Calculated properties

DFT-PBE predicts that the (11-20) surface of Y2CSe [R-3m, no. 166] (7.4 Å slab) has an E_vac − E_CBM of 2.53 eV.
DFT-r2SCAN predicts that an atomically thin sheet of BiSbSeTe2 [R3m, no. 160] (3-layer stack) (remark: doubtful) has an E_vac − E_CBM of 4.35 eV.
AM05 predicts that the (11-20) surface of Cd4S3Se [P3m1, no. 156] (6.4 Å slab) has an E_vac − E_CBM of 3.87 eV.
DFT (LDA) predicts that the (11-20) surface of MgBeO2 [P3m1] (10.5 Å film) has an E_vac − E_CBM of 2.13 eV.
DFT-PBE predicts that the (010) surface of γ-AlH3 (7.3 Å slab) (remark: doubtful: the cells may differ in a second way, such as a distortion that only some of them made, so their differences needn't come from the stated change) has an E_vac − E_CBM of 4.32 eV.
r2SCAN+D3(BJ) predicts that an atomically thin sheet of Sb4SSe2Te3 [Cm, no. 8] (2-layer stack) (remark: doubtful) has an E_vac − E_CBM of 4.65 eV.
WC predicts that the (11-20) surface of MgZnSSe [P3m1, no. 156] (10.0 Å slab) has an E_vac − E_CBM of 3.62 eV.
PBE+D3(BJ) predicts that an atomically thin sheet of 6R-PbI2 (layer number N = 1) has an E_vac − E_CBM of 3.74 eV.
DFT-PBE predicts that an atomically thin sheet of In2AlSe3 has an E_vac − E_CBM of 3.93 eV.
DFT-r2SCAN gives the (11-20) surface of rhombohedral perovskite LaCoO3 (8.1 Å slab) an E_vac − E_CBM of 4.94 eV.
PBE+D3(BJ) gives an atomically thin sheet of CuSiO3 [Pmma, no. 51] (layer number N = 1) (remark: not the ground state) an E_vac − E_CBM of 5.81 eV.
PBE0 gives the (11-20) surface of YScInN3 [P3m1, no. 156] (10.0 Å slab) an E_vac − E_CBM of 1.90 eV.
PBEsol+D3 gives an atomically thin sheet of LiO4I [I4_1/a, no. 88] (3-layer stack) an E_vac − E_CBM of 6.77 eV.
DFT-PBE gives the (010) surface of MgCd4STe4 [Cm, no. 8] (4.6 Å slab) an E_vac − E_CBM of 3.50 eV.
DFT-r2SCAN gives the (11-20) surface of Al5P2As3 [R3m, no. 160] (6.0 Å slab) an E_vac − E_CBM of 4.99 eV.
In the lab, Ga2O3 (C2/m) shows an electron affinity of 4 eV (approximate). HSE06@PBE gives the (0001) surface of α-Ga2O3 (4.5 Å slab) an E_vac − E_CBM of 3.34 eV.